Computed values

Formula  Symmetry  System  Method  Remark  ¹⁷⁷Hf Fermi contact hyperfine interaction [MHz]  Dipolar ¹⁷⁷Hf hyperfine coupling constant T (A∥ = a_iso + 2T) [MHz]
monoclinic HfO2  P21/c  C on O's site next to Zr on Hf's site, charge -1, spin 1/2, on the O site with 4 Hf at a mean 2.20 Å, about C1 symmetry, nucleus: Hf with 6 O at 2.08 to 2.24 Å and 1 C at 2.21 Å, 2.21 Å from the atom with the most spin  HSE  this charge is never the stable one; the isotropic part lacks core polarization  -20.2  -0.71